Relaxed structures from a DFT study of interstitial F at the 1/2⟨111⟩ 71° mixed dislocation in Ta (Im-3m)

They can include metastable forms and reference structures, such as a clean host or a free molecule. Learned potentials proposed many of the starting structures, and made any amorphous part.

The defect in the dipole's cell (FTa414), relaxed in PBEsol with the first 213 atoms held:
415
Lattice="30.8487 0 -0.4737 1.2608 27.9065 0.4453 0 0 8.5265" pbc="T T T"
Ta 30.353 10.195 -0.191
Ta 30.56 5.538 -0.113
Ta 26.447 7.771 -0.126
Ta 18.468 7.927 -0.065
Ta 22.48 10.155 -0.084
Ta 14.782 10.532 0.032
Ta 14.874 15.332 0.028
Ta 7.152 10.682 0.148
Ta 10.999 13.112 0.087
Ta 7.092 15.407 0.147
Ta 3.541 8.005 0.234
Ta 10.897 8.396 0.165
Ta 3.28 12.8 0.208
Ta 4.018 3.467 0.433
Ta 8.194 5.916 0.442
Ta 8.321 1.388 0.553
Ta 12.544 3.618 0.685
Ta 16.938 5.655 0.817
Ta 29.119 7.811 0.797
Ta 25.105 10.104 0.831
Ta 29 12.507 0.767
Ta 21.11 7.844 0.857
Ta 17.312 10.373 0.935
Ta 13.34 8.198 1.018
Ta 13.573 13.009 0.996
Ta 9.647 20.142 1.04
Ta 5.534 22.376 1.026
Ta 9.606 24.735 1.019
Ta 5.402 26.893 0.951
Ta 6.077 8.172 1.098
Ta 9.707 10.812 1.052
Ta 5.829 12.969 1.112
Ta 9.69 15.467 1.05
Ta 5.74 17.719 1.105
Ta 2.086 10.318 1.183
Ta 1.963 15.114 1.179
Ta 2.459 5.63 1.303
Ta 2.677 1.157 1.415
Ta 6.875 3.611 1.431
Ta 11.108 1.388 1.567
Ta 11.217 5.923 1.664
Ta 27.736 10.117 1.745
Ta 27.831 5.48 1.782
Ta 23.771 7.785 1.788
Ta 19.88 10.25 1.843
Ta 15.867 8.04 1.885
Ta 8.526 8.387 1.937
Ta 16.119 12.861 1.906
Ta 8.203 26.988 1.936
Ta 12.26 10.707 1.957
Ta 8.401 13.1 2.016
Ta 12.291 15.434 1.957
Ta 8.356 17.796 2.011
Ta 4.319 20.026 2.043
Ta 12.322 20.127 1.968
Ta 8.263 22.433 1.974
Ta 12.353 24.729 1.994
Ta 4.626 10.489 2.079
Ta 0.728 12.636 2.148
Ta 4.515 15.278 2.082
Ta 0.925 7.888 2.187
Ta 1.184 3.33 2.306
Ta 5.258 5.752 2.266
Ta 5.515 1.293 2.397
Ta 9.711 3.66 2.478
Ta 30.56 5.538 2.73
Ta 14.147 5.773 2.69
Ta 26.447 7.771 2.716
Ta 30.353 10.195 2.651
Ta 18.468 7.927 2.778
Ta 22.48 10.155 2.758
Ta 14.782 10.532 2.874
Ta 10.998 13.112 2.929
Ta 14.874 15.332 2.871
Ta 10.988 17.809 2.925
Ta 10.982 22.448 2.926
Ta 6.848 24.683 2.892
Ta 10.978 27.022 2.926
Ta 10.897 8.396 3.007
Ta 7.152 10.682 2.99
Ta 7.092 15.407 2.989
Ta 6.974 20.103 2.959
Ta 3.541 8.005 3.076
Ta 3.28 12.8 3.051
Ta 4.018 3.467 3.275
Ta 8.194 5.916 3.284
Ta 8.321 1.388 3.396
Ta 12.544 3.618 3.527
Ta 29.119 7.81 3.639
Ta 29 12.507 3.609
Ta 16.938 5.655 3.659
Ta 21.11 7.844 3.699
Ta 25.105 10.104 3.673
Ta 17.312 10.373 3.777
Ta 13.573 13.009 3.838
Ta 5.402 26.893 3.793
Ta 6.078 8.172 3.94
Ta 13.341 8.199 3.86
Ta 9.707 10.812 3.894
Ta 9.69 15.466 3.893
Ta 5.74 17.719 3.947
Ta 9.647 20.142 3.882
Ta 5.534 22.376 3.869
Ta 9.606 24.735 3.861
Ta 2.086 10.318 4.026
Ta 5.829 12.969 3.954
Ta 1.963 15.114 4.021
Ta 2.459 5.63 4.145
Ta 2.677 1.157 4.257
Ta 6.875 3.611 4.273
Ta 11.108 1.388 4.409
Ta 11.216 5.923 4.506
Ta 27.831 5.48 4.624
Ta 23.771 7.785 4.63
Ta 27.736 10.117 4.587
Ta 15.867 8.04 4.727
Ta 19.88 10.25 4.685
Ta 16.119 12.861 4.748
Ta 8.527 8.387 4.779
Ta 12.26 10.707 4.799
Ta 12.291 15.434 4.799
Ta 12.322 20.127 4.81
Ta 8.263 22.433 4.816
Ta 12.353 24.729 4.836
Ta 8.203 26.988 4.778
Ta 4.626 10.489 4.921
Ta 8.401 13.1 4.858
Ta 4.515 15.278 4.924
Ta 8.356 17.796 4.853
Ta 4.319 20.026 4.885
Ta 0.925 7.888 5.029
Ta 0.728 12.636 4.99
Ta 1.184 3.33 5.148
Ta 5.258 5.752 5.108
Ta 5.515 1.293 5.239
Ta 9.711 3.66 5.32
Ta 14.147 5.773 5.532
Ta 30.353 10.195 5.493
Ta 30.56 5.538 5.572
Ta 26.447 7.771 5.558
Ta 18.468 7.927 5.62
Ta 22.48 10.155 5.601
Ta 14.782 10.532 5.716
Ta 14.874 15.332 5.713
Ta 6.848 24.683 5.734
Ta 10.897 8.396 5.849
Ta 7.152 10.682 5.833
Ta 10.999 13.113 5.771
Ta 7.092 15.407 5.831
Ta 10.988 17.809 5.767
Ta 6.974 20.103 5.801
Ta 10.982 22.448 5.768
Ta 10.978 27.022 5.768
Ta 3.541 8.005 5.918
Ta 3.28 12.8 5.893
Ta 4.018 3.467 6.117
Ta 8.194 5.916 6.127
Ta 8.321 1.388 6.238
Ta 12.544 3.618 6.369
Ta 16.938 5.655 6.501
Ta 21.11 7.843 6.541
Ta 29.119 7.811 6.482
Ta 25.105 10.104 6.515
Ta 29 12.507 6.451
Ta 17.312 10.373 6.619
Ta 5.402 26.893 6.635
Ta 13.341 8.198 6.702
Ta 9.707 10.812 6.736
Ta 13.573 13.009 6.68
Ta 9.69 15.467 6.735
Ta 9.647 20.142 6.724
Ta 5.534 22.376 6.711
Ta 9.606 24.735 6.703
Ta 6.077 8.172 6.782
Ta 5.829 12.969 6.796
Ta 5.74 17.719 6.789
Ta 2.086 10.318 6.868
Ta 1.963 15.114 6.864
Ta 2.459 5.63 6.987
Ta 2.677 1.157 7.099
Ta 6.875 3.611 7.115
Ta 11.108 1.388 7.251
Ta 11.217 5.923 7.347
Ta 27.736 10.117 7.43
Ta 27.831 5.48 7.467
Ta 23.771 7.785 7.473
Ta 19.88 10.25 7.527
Ta 15.867 8.04 7.57
Ta 8.527 8.387 7.621
Ta 12.26 10.707 7.641
Ta 16.119 12.861 7.591
Ta 12.291 15.434 7.642
Ta 8.203 26.988 7.62
Ta 8.401 13.1 7.7
Ta 8.356 17.796 7.695
Ta 4.319 20.026 7.727
Ta 12.322 20.127 7.653
Ta 8.263 22.433 7.659
Ta 12.353 24.729 7.678
Ta 4.626 10.49 7.763
Ta 0.728 12.636 7.832
Ta 4.515 15.278 7.767
Ta 0.925 7.888 7.871
Ta 1.184 3.33 7.99
Ta 5.258 5.752 7.95
Ta 5.515 1.293 8.081
Ta 9.712 3.66 8.162
Ta 14.147 5.772 8.374
Ta 10.988 17.809 8.61
Ta 6.974 20.103 8.643
Ta 10.982 22.448 8.611
Ta 6.848 24.683 8.577
Ta 10.978 27.022 8.611
Ta 22.352 0.916 -0.164
Ta 18.212 3.343 -0.178
Ta 30.259 14.954 -0.2
Ta 26.484 3.181 -0.101
Ta 22.394 5.494 -0.121
Ta 26.406 12.448 -0.139
Ta 22.514 14.873 -0.081
Ta 30.7 1.036 -0.031
Ta 18.656 12.702 -0.024
Ta 19.136 22.243 0.094
Ta 19.366 26.74 0.202
Ta 23.584 24.277 0.289
Ta 27.8 26.541 0.382
Ta 28.218 22.047 0.561
Ta 16.736 1.157 0.71
Ta 25.114 0.891 0.837
Ta 20.989 3.236 0.792
Ta 25.11 5.463 0.833
Ta 25.103 14.79 0.829
Ta 28.923 17.266 0.764
Ta 25.061 19.434 0.823
Ta 29.243 3.236 0.867
Ta 21.218 12.567 0.889
Ta 17.422 15.187 0.942
Ta 21.278 17.334 0.891
Ta 13.607 17.755 0.998
Ta 17.599 19.978 0.976
Ta 13.695 22.419 1.037
Ta 1.281 24.472 0.968
Ta 1.701 19.901 1.139
Ta 21.925 22.086 1.133
Ta 17.883 24.559 1.092
Ta 13.751 26.984 1.078
Ta 22.198 26.594 1.189
Ta 26.445 24.242 1.321
Ta 30.612 26.649 1.375
Ta 30.921 22.172 1.515
Ta 19.56 1.015 1.692
Ta 15.391 3.48 1.689
Ta 27.693 14.825 1.739
Ta 31.45 17.433 1.668
Ta 27.888 0.934 1.829
Ta 23.739 3.18 1.768
Ta 19.676 5.561 1.765
Ta 23.806 12.47 1.799
Ta 23.814 17.149 1.807
Ta 27.475 19.611 1.761
Ta 19.962 15.03 1.852
Ta 16.2 17.66 1.912
Ta 20.185 19.841 1.875
Ta 4.075 24.59 1.932
Ta 16.41 22.352 1.987
Ta 20.714 24.412 2.063
Ta 16.547 26.883 2.065
Ta 24.977 21.977 2.239
Ta 24.984 26.514 2.186
Ta 29.286 24.336 2.361
Ta 13.908 1.295 2.567
Ta 30.258 14.957 2.64
Ta 29.967 19.762 2.619
Ta 22.349 0.926 2.678
Ta 26.487 3.182 2.742
Ta 18.213 3.344 2.662
Ta 22.395 5.496 2.72
Ta 26.407 12.448 2.704
Ta 26.386 17.128 2.696
Ta 22.698 19.649 2.72
Ta 30.695 1.031 2.809
Ta 18.658 12.705 2.817
Ta 22.516 14.873 2.764
Ta 18.759 17.521 2.821
Ta 2.588 26.771 2.825
Ta 14.973 20.072 2.897
Ta 19.149 22.248 2.937
Ta 2.81 22.279 2.934
Ta 3.15 17.594 3.042
Ta 15.104 24.671 2.965
Ta 19.37 26.742 3.043
Ta 23.557 24.28 3.074
Ta 27.779 26.53 3.214
Ta 27.988 22.027 3.39
Ta 16.733 1.162 3.55
Ta 20.987 3.245 3.634
Ta 28.925 17.253 3.601
Ta 25.117 0.895 3.676
Ta 29.244 3.235 3.709
Ta 25.11 5.466 3.675
Ta 21.218 12.566 3.731
Ta 25.103 14.794 3.673
Ta 21.284 17.339 3.734
Ta 25.126 19.511 3.661
Ta 17.424 15.191 3.784
Ta 13.607 17.755 3.839
Ta 17.604 19.981 3.815
Ta 1.274 24.463 3.815
Ta 21.958 22.098 3.925
Ta 13.694 22.42 3.879
Ta 17.89 24.568 3.935
Ta 13.75 26.985 3.919
Ta 1.689 19.906 3.979
Ta 22.193 26.609 4.031
Ta 26.412 24.25 4.167
Ta 30.603 26.634 4.213
Ta 30.887 22.168 4.353
Ta 19.55 1.032 4.532
Ta 15.388 3.483 4.531
Ta 31.45 17.433 4.508
Ta 23.738 3.184 4.612
Ta 19.675 5.564 4.608
Ta 23.806 12.472 4.641
Ta 27.692 14.826 4.579
Ta 23.814 17.161 4.649
Ta 27.524 19.543 4.643
Ta 27.896 0.937 4.671
Ta 19.962 15.029 4.693
Ta 20.181 19.856 4.719
Ta 16.198 17.659 4.754
Ta 16.405 22.357 4.828
Ta 4.076 24.588 4.774
Ta 20.688 24.424 4.9
Ta 16.544 26.889 4.908
Ta 25.051 21.992 5.018
Ta 25.002 26.557 5.027
Ta 29.291 24.318 5.198
Ta 13.907 1.297 5.409
Ta 22.345 0.935 5.527
Ta 18.211 3.347 5.505
Ta 26.406 12.447 5.544
Ta 30.26 14.952 5.484
Ta 26.367 17.117 5.538
Ta 29.996 19.754 5.467
Ta 30.7 1.036 5.65
Ta 26.485 3.183 5.585
Ta 22.395 5.496 5.562
Ta 22.514 14.877 5.605
Ta 22.681 19.646 5.561
Ta 18.657 12.704 5.66
Ta 18.752 17.518 5.659
Ta 14.969 20.07 5.739
Ta 2.588 26.767 5.665
Ta 19.098 22.248 5.771
Ta 2.805 22.279 5.774
Ta 23.475 24.438 5.813
Ta 15.101 24.673 5.808
Ta 3.152 17.593 5.882
Ta 19.359 26.755 5.885
Ta 27.813 26.55 6.056
Ta 28.052 22.007 6.213
Ta 16.732 1.161 6.393
Ta 28.922 17.248 6.439
Ta 25.114 0.89 6.527
Ta 20.992 3.24 6.478
Ta 25.111 5.467 6.517
Ta 25.101 14.791 6.511
Ta 25.108 19.503 6.496
Ta 29.244 3.237 6.552
Ta 21.218 12.567 6.573
Ta 17.422 15.189 6.626
Ta 21.273 17.335 6.577
Ta 13.606 17.755 6.681
Ta 17.588 19.978 6.656
Ta 21.769 22.085 6.743
Ta 13.69 22.42 6.721
Ta 1.284 24.465 6.652
Ta 1.703 19.9 6.821
Ta 17.874 24.571 6.779
Ta 13.749 26.985 6.762
Ta 22.174 26.62 6.88
Ta 26.552 24.303 7.003
F 23.877 22.686 7.052
Ta 30.623 26.648 7.054
Ta 30.915 22.169 7.187
Ta 19.556 1.02 7.374
Ta 15.39 3.482 7.374
Ta 27.695 14.821 7.422
Ta 31.453 17.43 7.352
Ta 27.895 0.937 7.516
Ta 23.741 3.182 7.452
Ta 19.676 5.561 7.451
Ta 23.805 12.468 7.483
Ta 19.959 15.026 7.537
Ta 23.808 17.16 7.483
Ta 27.522 19.536 7.482
Ta 16.195 17.658 7.596
Ta 20.16 19.835 7.557
Ta 4.082 24.59 7.616
Ta 16.403 22.355 7.677
Ta 16.54 26.888 7.749
Ta 20.693 24.419 7.762
Ta 24.991 26.488 7.881
Ta 29.336 24.356 8.041
Ta 25.579 21.874 8.08
Ta 13.907 1.296 8.252
Ta 30.001 19.754 8.308
Ta 26.373 17.108 8.382
Ta 22.659 19.64 8.39
Ta 18.751 17.516 8.505
Ta 2.591 26.771 8.507
Ta 14.97 20.069 8.583
Ta 2.816 22.281 8.616
Ta 15.102 24.672 8.65
Ta 3.152 17.593 8.725

The defect in the dipole's cell (FTa414), relaxed in PBEsol with the first 219 atoms held:
415
Lattice="30.8487 0 -0.4737 1.2608 27.9065 0.4453 0 0 8.5265" pbc="T T T"
Ta 18.21 3.347 -0.18
Ta 30.353 10.195 -0.191
Ta 22.396 5.496 -0.124
Ta 30.56 5.538 -0.113
Ta 26.447 7.771 -0.126
Ta 18.468 7.927 -0.065
Ta 22.48 10.155 -0.084
Ta 14.782 10.532 0.032
Ta 18.66 12.712 -0.027
Ta 14.874 15.332 0.028
Ta 7.152 10.682 0.148
Ta 10.999 13.112 0.087
Ta 7.092 15.407 0.147
Ta 3.541 8.005 0.234
Ta 10.897 8.396 0.165
Ta 3.28 12.8 0.208
Ta 4.018 3.467 0.433
Ta 8.194 5.916 0.442
Ta 8.321 1.388 0.553
Ta 12.544 3.618 0.685
Ta 25.112 5.465 0.83
Ta 16.938 5.655 0.817
Ta 29.119 7.811 0.797
Ta 21.11 7.844 0.857
Ta 17.312 10.373 0.935
Ta 13.34 8.198 1.018
Ta 13.573 13.009 0.996
Ta 13.613 17.757 0.997
Ta 9.647 20.142 1.04
Ta 13.698 22.417 1.038
Ta 9.606 24.735 1.019
Ta 6.077 8.172 1.098
Ta 9.707 10.812 1.052
Ta 5.829 12.969 1.112
Ta 9.69 15.467 1.05
Ta 13.751 26.983 1.077
Ta 2.086 10.318 1.183
Ta 2.459 5.63 1.303
Ta 2.677 1.157 1.415
Ta 6.875 3.611 1.431
Ta 11.108 1.388 1.567
Ta 15.388 3.482 1.689
Ta 11.217 5.923 1.664
Ta 27.831 5.48 1.782
Ta 19.676 5.563 1.765
Ta 23.771 7.785 1.788
Ta 19.88 10.25 1.843
Ta 15.867 8.04 1.885
Ta 8.526 8.387 1.937
Ta 16.119 12.861 1.906
Ta 8.203 26.988 1.936
Ta 12.26 10.707 1.957
Ta 8.401 13.1 2.016
Ta 12.291 15.434 1.957
Ta 8.356 17.796 2.011
Ta 12.322 20.127 1.968
Ta 8.263 22.433 1.974
Ta 12.353 24.729 1.994
Ta 4.626 10.489 2.079
Ta 0.925 7.888 2.187
Ta 1.184 3.33 2.306
Ta 5.258 5.752 2.266
Ta 5.515 1.293 2.397
Ta 9.711 3.66 2.478
Ta 13.907 1.295 2.568
Ta 18.21 3.347 2.662
Ta 22.396 5.496 2.718
Ta 30.56 5.538 2.73
Ta 14.147 5.773 2.69
Ta 26.447 7.771 2.716
Ta 30.353 10.195 2.651
Ta 18.468 7.927 2.778
Ta 22.48 10.155 2.758
Ta 18.66 12.712 2.816
Ta 14.782 10.532 2.874
Ta 10.998 13.112 2.929
Ta 14.874 15.332 2.871
Ta 10.988 17.809 2.925
Ta 14.983 20.069 2.899
Ta 10.982 22.448 2.926
Ta 6.848 24.683 2.892
Ta 10.978 27.022 2.926
Ta 10.897 8.396 3.007
Ta 7.152 10.682 2.99
Ta 7.092 15.407 2.989
Ta 6.974 20.103 2.959
Ta 15.106 24.668 2.965
Ta 3.541 8.005 3.076
Ta 3.28 12.8 3.051
Ta 4.018 3.467 3.275
Ta 8.194 5.916 3.284
Ta 8.321 1.388 3.396
Ta 12.544 3.618 3.527
Ta 29.119 7.81 3.639
Ta 25.112 5.465 3.672
Ta 16.938 5.655 3.659
Ta 21.11 7.844 3.699
Ta 17.312 10.373 3.777
Ta 13.573 13.009 3.838
Ta 13.613 17.757 3.839
Ta 6.078 8.172 3.94
Ta 13.341 8.199 3.86
Ta 9.707 10.812 3.894
Ta 9.69 15.466 3.893
Ta 9.647 20.142 3.882
Ta 13.698 22.417 3.88
Ta 9.606 24.735 3.861
Ta 13.751 26.983 3.919
Ta 2.086 10.318 4.026
Ta 5.829 12.969 3.954
Ta 2.459 5.63 4.145
Ta 2.677 1.157 4.257
Ta 6.875 3.611 4.273
Ta 11.108 1.388 4.409
Ta 15.388 3.482 4.531
Ta 11.216 5.923 4.506
Ta 27.831 5.48 4.624
Ta 19.676 5.563 4.607
Ta 23.771 7.785 4.63
Ta 15.867 8.04 4.727
Ta 19.88 10.25 4.685
Ta 16.119 12.861 4.748
Ta 8.527 8.387 4.779
Ta 12.26 10.707 4.799
Ta 12.291 15.434 4.799
Ta 12.322 20.127 4.81
Ta 8.263 22.433 4.816
Ta 12.353 24.729 4.836
Ta 8.203 26.988 4.778
Ta 4.626 10.489 4.921
Ta 8.401 13.1 4.858
Ta 8.356 17.796 4.853
Ta 0.925 7.888 5.029
Ta 1.184 3.33 5.148
Ta 5.258 5.752 5.108
Ta 5.515 1.293 5.239
Ta 9.711 3.66 5.32
Ta 13.907 1.295 5.41
Ta 18.21 3.347 5.504
Ta 14.147 5.773 5.532
Ta 30.353 10.195 5.493
Ta 22.396 5.496 5.561
Ta 30.56 5.538 5.572
Ta 26.447 7.771 5.558
Ta 18.468 7.927 5.62
Ta 22.48 10.155 5.601
Ta 14.782 10.532 5.716
Ta 18.66 12.712 5.658
Ta 14.874 15.332 5.713
Ta 14.984 20.069 5.741
Ta 6.848 24.683 5.734
Ta 10.897 8.396 5.849
Ta 7.152 10.682 5.833
Ta 10.999 13.113 5.771
Ta 7.092 15.407 5.831
Ta 10.988 17.809 5.767
Ta 6.974 20.103 5.801
Ta 10.982 22.448 5.768
Ta 15.106 24.668 5.807
Ta 10.978 27.022 5.768
Ta 3.541 8.005 5.918
Ta 3.28 12.8 5.893
Ta 4.018 3.467 6.117
Ta 8.194 5.916 6.127
Ta 8.321 1.388 6.238
Ta 12.544 3.618 6.369
Ta 25.112 5.465 6.514
Ta 16.938 5.655 6.501
Ta 21.11 7.843 6.541
Ta 29.119 7.811 6.482
Ta 17.312 10.373 6.619
Ta 13.341 8.198 6.702
Ta 9.707 10.812 6.736
Ta 13.573 13.009 6.68
Ta 9.69 15.467 6.735
Ta 13.613 17.757 6.681
Ta 9.647 20.142 6.724
Ta 13.698 22.417 6.722
Ta 9.606 24.735 6.703
Ta 6.077 8.172 6.782
Ta 5.829 12.969 6.796
Ta 13.751 26.983 6.761
Ta 2.086 10.318 6.868
Ta 2.459 5.63 6.987
Ta 2.677 1.157 7.099
Ta 6.875 3.611 7.115
Ta 11.108 1.388 7.251
Ta 11.217 5.923 7.347
Ta 15.388 3.482 7.373
Ta 19.676 5.563 7.45
Ta 27.831 5.48 7.467
Ta 23.771 7.785 7.473
Ta 19.88 10.25 7.527
Ta 15.867 8.04 7.57
Ta 8.527 8.387 7.621
Ta 12.26 10.707 7.641
Ta 16.119 12.861 7.591
Ta 12.291 15.434 7.642
Ta 8.203 26.988 7.62
Ta 8.401 13.1 7.7
Ta 8.356 17.796 7.695
Ta 12.322 20.127 7.653
Ta 8.263 22.433 7.659
Ta 12.353 24.729 7.678
Ta 4.626 10.49 7.763
Ta 0.925 7.888 7.871
Ta 1.184 3.33 7.99
Ta 5.258 5.752 7.95
Ta 5.515 1.293 8.081
Ta 9.712 3.66 8.162
Ta 13.907 1.295 8.252
Ta 14.147 5.772 8.374
Ta 10.988 17.809 8.61
Ta 6.974 20.103 8.643
Ta 14.983 20.069 8.584
Ta 10.982 22.448 8.611
Ta 6.848 24.683 8.577
Ta 15.106 24.668 8.65
Ta 10.978 27.022 8.611
Ta 22.35 0.929 -0.172
Ta 30.266 14.935 -0.2
Ta 26.489 3.177 -0.108
Ta 26.4 12.438 -0.132
Ta 22.518 14.9 -0.071
Ta 30.687 1.021 -0.04
Ta 19.115 22.263 0.104
Ta 23.471 24.328 0.218
Ta 19.338 26.771 0.201
Ta 27.767 26.522 0.349
Ta 28.312 21.964 0.479
Ta 16.723 1.17 0.711
Ta 25.116 0.892 0.821
Ta 20.99 3.247 0.79
Ta 25.103 10.1 0.833
Ta 29.001 12.498 0.768
Ta 25.092 14.785 0.839
Ta 28.952 17.214 0.762
Ta 25.185 19.414 0.773
F 26.134 22.105 0.813
Ta 29.244 3.23 0.863
Ta 21.217 12.579 0.89
Ta 17.432 15.195 0.946
Ta 21.31 17.381 0.901
Ta 1.269 24.468 0.944
Ta 17.614 19.975 0.988
Ta 5.544 22.375 1.028
Ta 5.41 26.898 0.95
Ta 5.744 17.715 1.102
Ta 1.738 19.9 1.139
Ta 21.829 22.152 1.06
Ta 17.858 24.58 1.095
Ta 1.968 15.107 1.176
Ta 22.167 26.633 1.186
Ta 26.363 24.268 1.274
Ta 30.578 26.617 1.35
Ta 30.96 22.16 1.505
Ta 19.547 1.037 1.689
Ta 27.736 10.112 1.747
Ta 27.692 14.796 1.745
Ta 31.477 17.415 1.672
Ta 27.884 0.918 1.815
Ta 23.741 3.183 1.76
Ta 23.799 12.472 1.806
Ta 23.831 17.188 1.824
Ta 27.594 19.47 1.822
Ta 19.973 15.049 1.859
Ta 16.211 17.657 1.919
Ta 20.207 19.87 1.899
Ta 4.078 24.596 1.921
Ta 4.334 20.019 2.039
Ta 16.405 22.346 1.991
Ta 0.73 12.632 2.147
Ta 4.518 15.273 2.079
Ta 20.646 24.459 2.07
Ta 16.53 26.892 2.064
Ta 24.493 21.956 2.174
Ta 24.977 26.535 2.18
Ta 29.221 24.283 2.313
Ta 30.265 14.935 2.644
Ta 30.034 19.746 2.63
Ta 22.346 0.928 2.673
Ta 26.487 3.175 2.734
Ta 26.402 12.437 2.711
Ta 26.393 17.085 2.716
Ta 30.686 1.021 2.801
Ta 22.52 14.9 2.774
Ta 18.78 17.535 2.835
Ta 22.724 19.699 2.798
Ta 2.577 26.767 2.812
Ta 2.821 22.292 2.926
Ta 19.115 22.26 2.946
Ta 3.165 17.588 3.039
Ta 19.339 26.767 3.044
Ta 23.485 24.321 3.071
Ta 27.752 26.505 3.177
Ta 28.063 21.966 3.396
Ta 16.724 1.169 3.553
Ta 20.99 3.245 3.631
Ta 29 12.501 3.611
Ta 28.953 17.218 3.609
Ta 25.207 19.517 3.588
Ta 25.115 0.881 3.664
Ta 29.243 3.228 3.705
Ta 25.104 10.101 3.676
Ta 21.217 12.579 3.732
Ta 25.094 14.791 3.682
Ta 21.317 17.384 3.75
Ta 17.434 15.197 3.787
Ta 17.617 19.978 3.833
Ta 1.25 24.469 3.791
Ta 5.41 26.899 3.793
Ta 5.743 17.715 3.945
Ta 21.874 22.153 3.906
Ta 5.544 22.375 3.87
Ta 17.858 24.576 3.936
Ta 1.964 15.111 4.017
Ta 1.717 19.904 3.981
Ta 22.17 26.628 4.029
Ta 26.37 24.224 4.088
Ta 30.571 26.62 4.187
Ta 30.897 22.169 4.341
Ta 19.549 1.037 4.531
Ta 31.471 17.418 4.511
Ta 23.742 3.183 4.603
Ta 27.736 10.114 4.588
Ta 23.8 12.476 4.648
Ta 27.69 14.804 4.587
Ta 27.888 0.921 4.656
Ta 19.977 15.051 4.701
Ta 23.838 17.212 4.663
Ta 27.567 19.501 4.667
Ta 20.224 19.87 4.745
Ta 16.213 17.657 4.761
Ta 16.409 22.347 4.834
Ta 4.076 24.593 4.766
Ta 4.516 15.275 4.922
Ta 4.327 20.022 4.881
Ta 24.822 21.996 4.928
Ta 20.66 24.454 4.913
Ta 16.531 26.892 4.906
Ta 0.729 12.633 4.989
Ta 24.984 26.521 5.02
Ta 29.232 24.292 5.152
Ta 22.347 0.933 5.514
Ta 30.262 14.938 5.483
Ta 30.025 19.745 5.467
Ta 30.688 1.025 5.643
Ta 26.488 3.176 5.576
Ta 26.401 12.441 5.552
Ta 22.523 14.909 5.617
Ta 26.386 17.097 5.562
Ta 22.765 19.734 5.641
Ta 18.784 17.538 5.677
Ta 2.571 26.763 5.653
Ta 2.81 22.287 5.769
Ta 19.128 22.26 5.784
Ta 3.161 17.591 5.881
Ta 23.514 24.306 5.904
Ta 19.345 26.766 5.885
Ta 27.771 26.522 6.027
Ta 27.937 21.987 6.158
Ta 16.725 1.169 6.394
Ta 28.945 17.22 6.445
Ta 25.114 0.883 6.507
Ta 20.992 3.245 6.474
Ta 29.244 3.229 6.549
Ta 25.104 10.101 6.517
Ta 29 12.499 6.452
Ta 25.092 14.793 6.52
Ta 25.224 19.535 6.472
Ta 21.218 12.582 6.574
Ta 17.435 15.197 6.629
Ta 21.316 17.384 6.587
Ta 1.256 24.457 6.631
Ta 5.41 26.898 6.634
Ta 17.62 19.979 6.672
Ta 21.863 22.159 6.741
Ta 5.541 22.375 6.712
Ta 5.743 17.714 6.786
Ta 1.722 19.902 6.82
Ta 17.861 24.577 6.778
Ta 1.964 15.109 6.861
Ta 26.382 24.263 6.896
Ta 22.178 26.634 6.867
Ta 30.581 26.62 7.029
Ta 30.894 22.162 7.176
Ta 19.55 1.036 7.373
Ta 23.744 3.183 7.444
Ta 27.735 10.114 7.431
Ta 27.69 14.799 7.428
Ta 31.473 17.416 7.35
Ta 27.886 0.916 7.502
Ta 23.799 12.474 7.489
Ta 19.975 15.051 7.545
Ta 23.831 17.21 7.501
Ta 27.6 19.494 7.518
Ta 16.213 17.658 7.602
Ta 20.222 19.87 7.586
Ta 4.082 24.594 7.606
Ta 4.332 20.02 7.721
Ta 24.613 22.014 7.683
Ta 16.406 22.347 7.675
Ta 16.53 26.893 7.748
Ta 0.728 12.633 7.83
Ta 4.517 15.274 7.763
Ta 20.656 24.465 7.75
Ta 24.992 26.514 7.871
Ta 29.249 24.31 7.979
Ta 30.066 19.717 8.314
Ta 26.388 17.075 8.402
Ta 18.779 17.533 8.52
Ta 22.753 19.735 8.477
Ta 2.577 26.765 8.496
Ta 2.822 22.289 8.605
Ta 3.166 17.587 8.723
